First-principles data

short-circuited Pt/PbTiO3/Pt heterostructure (tetragonal P4mm film, all layers (001)-oriented), 17 cation planes thick, ending in PbO, fcc Pt strained to fit the film, single domain, with Ba in place of all the outermost cations at its top interface, polarized away from the top interface, planes counted from the interface that the polarization points away from / r²SCAN+rVV10 (remark: not checked against measurements; an interface reacted) / plane-resolved DOS at E = E_F in cation plane no. 7: 3.8e-07 per eV per cation / plane-resolved DOS at E = E_F in cation plane no. 8: 4e-07 per eV per cation / plane-resolved DOS at E = E_F in cation plane no. 9: 4.2e-07 per eV per cation / plane-resolved DOS at E = E_F in cation plane no. 10: 1.4e-06 per eV per cation / plane-resolved DOS at E = E_F in cation plane no. 11: 4.5e-06 per eV per cation / plane-resolved DOS at E = E_F in cation plane no. 12: 2.3e-05 per eV per cation
short-circuited Pd/BaTiO3/Pd heterostructure (tetragonal P4mm film, all layers (001)-oriented), 16 cation planes thick, ending in TiO2 below and BaO above, fcc Pd strained to fit the film, abrupt single-domain model, polarized toward the top interface, reached by spontaneous reversal from the opposite polarity, planes counted from the interface that the polarization points away from / r²SCAN+rVV10 (remark: not checked against measurements) / plane-resolved DOS at E = E_F in cation plane no. 7: 8.9e-06 per eV per cation / plane-resolved DOS at E = E_F in cation plane no. 8: 1.2e-07 per eV per cation / plane-resolved DOS at E = E_F in cation plane no. 9: 2.1e-06 per eV per cation / plane-resolved DOS at E = E_F in cation plane no. 10: 4.4e-08 per eV per cation / plane-resolved DOS at E = E_F in cation plane no. 11: 3.3e-05 per eV per cation / plane-resolved DOS at E = E_F in cation plane no. 12: 1.9e-06 per eV per cation
wurtzite Al0.67Sc0.33N(0001) sandwiched between short-circuited Hf(0001) electrodes, 8 cation planes thick, ordered alloy with zigzag chains of the rarer cation, hcp Hf strained to fit the film, single domain, planes counted from the interface that the polarization points away from / r²SCAN+rVV10 (remark: not checked against measurements; an interface reacted) / plane-resolved DOS at E = E_F in cation plane no. 7: 0.017 per eV per cation / plane-resolved DOS at E = E_F in cation plane no. 8: 0.095 per eV per cation
short-circuited Mo(110)/Hf0.5Zr0.5O2(001)/Mo(110) capacitor with a polar Pca2_1 film, 8 cation planes thick, ordered alloy, bcc Mo strained to fit the film, abrupt single-domain model, polarization counted from cubic fluorite, polarized from bottom to top, with one O vacancy between cation planes 4 and 5 from the bottom, on a site that is threefold in the bulk, one per 79 Å², neutral cell, planes counted from the interface that the polarization points away from / r²SCAN+rVV10 (remark: not checked against measurements) / plane-resolved DOS at E = E_F in cation plane no. 7: 0.0087 per eV per cation / plane-resolved DOS at E = E_F in cation plane no. 8: 0.16 per eV per cation
P4mm BaTiO3(001) slab between two RuO2-terminated SrRuO3(001) electrodes held at the same potential, 17 cation planes thick, ending in BaO, cubic perovskite SrRuO3 strained to fit the film, abrupt single-domain model, with Ca in place of all the outermost cations at its top interface, polarized toward the top interface, planes counted from the interface that the polarization points away from / r²SCAN+rVV10 (remark: not checked against measurements) / plane-resolved DOS at E = E_F in cation plane no. 7: 7.8e-07 per eV per cation / plane-resolved DOS at E = E_F in cation plane no. 8: 1.1e-06 per eV per cation / plane-resolved DOS at E = E_F in cation plane no. 9: 1.5e-07 per eV per cation / plane-resolved DOS at E = E_F in cation plane no. 10: 1.8e-05 per eV per cation / plane-resolved DOS at E = E_F in cation plane no. 11: 1.9e-06 per eV per cation / plane-resolved DOS at E = E_F in cation plane no. 12: 0.00031 per eV per cation
short-circuited Au/KNbO3/Au heterostructure (tetragonal P4mm film, all layers (001)-oriented), 17 cation planes thick, ending in KO, fcc Au strained to fit the film, abrupt single-domain model, planes counted from the interface that the polarization points away from / r²SCAN+rVV10 (remark: not checked against measurements) / plane-resolved DOS at E = E_F in cation plane no. 7: 1.1e-05 per eV per cation / plane-resolved DOS at E = E_F in cation plane no. 8: 2.9e-05 per eV per cation / plane-resolved DOS at E = E_F in cation plane no. 9: 1.9e-06 per eV per cation / plane-resolved DOS at E = E_F in cation plane no. 10: 1.8e-05 per eV per cation / plane-resolved DOS at E = E_F in cation plane no. 11: 4.3e-07 per eV per cation / plane-resolved DOS at E = E_F in cation plane no. 12: 0.00014 per eV per cation
short-circuited TaN(111)/Pca2_1-Hf0.5Zr0.5O2(001)/TaN(111) heterostructure with each electrode terminated by its Ta plane, 8 cation planes thick, ordered alloy, rock-salt TaN strained to fit the film, abrupt single-domain model, polarization counted from cubic fluorite, polarized from bottom to top, with one O vacancy in the outermost layer at the bottom interface, one per 79 Å², neutral cell, planes counted from the interface that the polarization points away from / r²SCAN+rVV10 (remark: not checked against measurements; an electrode reconstructed) / plane-resolved DOS at E = E_F in cation plane no. 7: 0.0089 per eV per cation / plane-resolved DOS at E = E_F in cation plane no. 8: 0.20 per eV per cation
short-circuited W(110)/Hf0.5Zr0.5O2(001)/W(110) capacitor with a polar Pca2_1 film, 8 cation planes thick, ordered alloy, bcc W strained to fit the film, abrupt single-domain model, polarization counted from cubic fluorite, with Al in place of all the outermost cations and 1/2 O removed for each outermost cation at its top interface, polarized away from the top interface, planes counted from the interface that the polarization points away from / r²SCAN+rVV10 (remark: not checked against measurements) / plane-resolved DOS at E = E_F in cation plane no. 7: 0.0093 per eV per cation / plane-resolved DOS at E = E_F in cation plane no. 8: 0.23 per eV per cation
wurtzite AlN(0001) sandwiched between short-circuited Ti(0001) electrodes, 8 cation planes thick, hcp Ti strained to fit the film, single domain, planes counted from the interface that the polarization points away from / r²SCAN+rVV10 (remark: not checked against measurements; the electrode is strained by up to 5.9%; an interface reacted) / plane-resolved DOS at E = E_F in cation plane no. 7: 0.041 per eV per cation / plane-resolved DOS at E = E_F in cation plane no. 8: 0.094 per eV per cation
short-circuited capacitor of tetragonal P4mm BaTiO3(001) with Rh-terminated RhAl(001) electrodes, ferroelectric thickness 17 cation layers, BaO terminal planes, CsCl-structure RhAl contacts strained to match the film, ideally abrupt interfaces, one domain, first layer next to the electrode that P points away from / r²SCAN+rVV10 (remark: not checked against measurements; the electrode is strained by up to 5.7%) / plane-resolved DOS at E = E_F in cation plane no. 7: 5.3e-07 per eV per cation / plane-resolved DOS at E = E_F in cation plane no. 8: 4.5e-06 per eV per cation / plane-resolved DOS at E = E_F in cation plane no. 9: 4.2e-08 per eV per cation / plane-resolved DOS at E = E_F in cation plane no. 10: 4.8e-06 per eV per cation / plane-resolved DOS at E = E_F in cation plane no. 11: 1.4e-07 per eV per cation / plane-resolved DOS at E = E_F in cation plane no. 12: 8.8e-05 per eV per cation
a shorted capacitor of tetragonal (P4mm) PbTiO3 (001) between Ag(001) electrodes, 17 cation planes thick, ending in PbO, fcc Ag strained to fit the film, abrupt single-domain model, planes counted from the interface that the polarization points away from / r²SCAN+rVV10 (remark: not checked against measurements; the electrode is strained by up to 5.0%) / plane-resolved DOS at E = E_F in cation plane no. 7: 1.1e-05 per eV per cation / plane-resolved DOS at E = E_F in cation plane no. 8: 5.6e-06 per eV per cation / plane-resolved DOS at E = E_F in cation plane no. 9: 1.5e-05 per eV per cation / plane-resolved DOS at E = E_F in cation plane no. 10: 7.9e-06 per eV per cation / plane-resolved DOS at E = E_F in cation plane no. 11: 0.00012 per eV per cation / plane-resolved DOS at E = E_F in cation plane no. 12: 0.00023 per eV per cation
a shorted capacitor of tetragonal (P4mm) KNbO3 (001) between SrO-ended SrVO3(001) electrodes, 17 cation planes thick, ending in NbO2, cubic perovskite SrVO3 strained to fit the film, abrupt single-domain model, planes counted from the interface that the polarization points away from / r²SCAN+rVV10 (remark: not checked against measurements) / plane-resolved DOS at E = E_F in cation plane no. 7: 0.14 per eV per cation / plane-resolved DOS at E = E_F in cation plane no. 8: 0.0027 per eV per cation / plane-resolved DOS at E = E_F in cation plane no. 9: 0.25 per eV per cation / plane-resolved DOS at E = E_F in cation plane no. 10: 0.0048 per eV per cation / plane-resolved DOS at E = E_F in cation plane no. 11: 0.46 per eV per cation / plane-resolved DOS at E = E_F in cation plane no. 12: 0.0080 per eV per cation
a shorted capacitor of tetragonal (P4mm) BaTiO3 (001) between Pt(001) electrodes, 17 cation planes thick, ending in TiO2, fcc Pt strained to fit the film, abrupt single-domain model, planes counted from the interface that the polarization points away from / r²SCAN+rVV10 (remark: not checked against measurements) / plane-resolved DOS at E = E_F in cation plane no. 7: 0.0024 per eV per cation / plane-resolved DOS at E = E_F in cation plane no. 8: 9.3e-05 per eV per cation / plane-resolved DOS at E = E_F in cation plane no. 9: 0.012 per eV per cation / plane-resolved DOS at E = E_F in cation plane no. 10: 0.00038 per eV per cation / plane-resolved DOS at E = E_F in cation plane no. 11: 0.049 per eV per cation / plane-resolved DOS at E = E_F in cation plane no. 12: 0.0012 per eV per cation
(001)-oriented polar orthorhombic Hf0.5Zr0.5O2 film (space group Pca2_1) between two short-circuited NbN(110) electrodes, 8 cation planes thick, ordered alloy, rock-salt NbN strained to fit the film, abrupt single-domain model, polarization counted from cubic fluorite, planes counted from the interface that the polarization points away from / r²SCAN+rVV10 (remark: not checked against measurements) / plane-resolved DOS at E = E_F in cation plane no. 7: 0.010 per eV per cation / plane-resolved DOS at E = E_F in cation plane no. 8: 0.11 per eV per cation
short-circuited Pt/KNbO3/Pt heterostructure (tetragonal P4mm film, all layers (001)-oriented), 17 cation planes thick, ending in KO, fcc Pt strained to fit the film, abrupt single-domain model, planes counted from the interface that the polarization points away from / r²SCAN+rVV10 (remark: not checked against measurements) / plane-resolved DOS at E = E_F in cation plane no. 7: 1.9e-06 per eV per cation / plane-resolved DOS at E = E_F in cation plane no. 8: 2.3e-05 per eV per cation / plane-resolved DOS at E = E_F in cation plane no. 9: 1.7e-07 per eV per cation / plane-resolved DOS at E = E_F in cation plane no. 10: 3.8e-05 per eV per cation / plane-resolved DOS at E = E_F in cation plane no. 11: 6.2e-07 per eV per cation / plane-resolved DOS at E = E_F in cation plane no. 12: 0.00035 per eV per cation
parallel-plate capacitor of wurtzite-type GaN(0001) with both Au(111) plates grounded, 8 cation layers thick, fcc Au strained to match the film, abrupt interfaces, single domain, layers numbered along the polarization direction / r²SCAN+rVV10 (remark: not checked against measurements) / plane-resolved DOS at E = E_F in cation plane no. 7: 0.010 per eV per cation / plane-resolved DOS at E = E_F in cation plane no. 8: 0.055 per eV per cation